Calculated properties

At the r²SCAN+rVV10 level, the reaction MoO2Cl2 → MoO2Cl* + Cl* (dissociative adsorption) on GaN(101̄0) surface, no adsorbates or surface termination groups (0.99 nm² cell) (remark: the saddle covers only a later part of the step; the saddle may be that of another motion) shows a ZPVE correction to the barrier height, referenced to the path's starting point of -0.01 eV and a ΔE_ZPE of the TS with respect to the separated reactants of 0.02 eV.
According to harmonic transition-state theory on RPBE//rev-vdW-DF2, the reaction AlCl3* → AlCl2* + Cl* on Al-terminated RuAl(100) (remark: no saddle was found on the path) has a log₁₀ of the forward rate constant kf (s⁻¹) at 200 °C of 8.5, a log₁₀ of the forward rate constant kf (s⁻¹) at 300 °C of 9.5, a log₁₀ of the forward rate constant kf (s⁻¹) at 400 °C of 10.2, a log10 of the reverse reaction rate per site in s⁻¹ at unit coverages and 300 °C of 11.3 and a log10 of the reactive sticking probability at 300 °C of 0.0.
According to r²SCAN+rVV10, Ru3Ge surface alloy on Ru(0001), confined to the top layer (remark: the slab's magnetism may be an artefact; the added element's arrangement is assumed) has an E_vac − EF of 4.82 eV.
According to B2GP-PLYP-D3(BJ)//ωB97X-D3(BJ), the gas-phase dissociative ionization e⁻ + WO(NMe2)2 → WO(NMe2)⁺ + NMe2 + 2 e⁻ (remark: not checked against measurements; a ground state's spin is unsure) has a 0 K thermochemical limit for the reaction of 11.42 eV.
At the PBE0-D3(BJ) level, gaseous RhF2 shows a d(Rh-F), centre to ligand of 1.838 Å, an intrinsic atomic orbital (IAO) charge of the central Rh atom of 1.11 e and a q_Bader(Rh), central atom of 1.21 e.
At the DFT (r2SCAN) level, SiO₂ (silica) (space group P3₁21) (α-quartz structure, in tension along [10-10], other stresses relaxed) (remark: this method missed its lab check; another distortion may set in much earlier) shows an ideal strength to Young's modulus ratio of 0.900.
According to r²SCAN+rVV10, a surface Rh atom (bonded to 12 Rh; 2.2 Å below the surface's top heavy atom; one of 16 alike) of clean Rh(111) has a Rh-Rh bond length (min) of 2.64 Å and a largest bonded Rh–Rh distance of 2.68 Å.
At the PW6B95-D3(BJ)//ωB97X-D3(BJ) level, the product complex of the vapor-phase ligand redistribution SiF₄ + Al(CH₃)₂Cl → SiClF₃ + Al(CH₃)₂F (singlet) (remark: not checked against measurements) shows an enthalpy relative to the separated reactants at 298 K of 2.4 kJ/mol.